Simulation summary

Within PBEsol on r2SCAN geometries, solute Ti atoms in VN in P-6m2 (rich limits set by the pure elements or spontaneous vacancies, ignoring other compounds) (remark: the same calculation in r2SCAN missed its lab check) is found to have an equilibrium activation energy of diffusion by V vacancies, from its most stable site (V-rich) of 7.16 eV and an equilibrium activation energy of diffusion by V vacancies, from its most stable site (N-rich) of 4.40 eV.